Task: estimate the r2SCAN on HSE06 geometries result for a Cl_O-F_i pair in monoclinic ZrO2 in No. 14 (charge -1, spin 1/2, on the O site with 3 Zr at a mean 2.09 Å, about C1 symmetry, nucleus: Cl with 4 Zr at 2.48 to 2.85 Å, 5 O at 2.54 to 2.82 Å and 1 F at 2.55 Å, part of the defect, 2.48 Å from the atom with the most spin) (remark: the sign means little, as η is near 1).
Answer: quadrupole coupling eQVzz/h of ³⁵Cl -11.4 MHz

Task: estimate the r2SCAN on HSE06 geometries result for Al on Si's site next to Cl on C's site in 4H-SiC in P63mc (4H polytype, charge +1, spin 1/2, on the hexagonal site of C and the hexagonal site of Si, about Cs symmetry, nucleus: Cl with 3 Si at 2.24 to 2.48 Å and 1 Al at 2.30 Å, part of the defect, 2.48 Å from the atom with the most spin).
Answer: quadrupole coupling eQVzz/h of ³⁵Cl 12.1 MHz and net spin on the atom (in its Voronoi cell) 0.020 electrons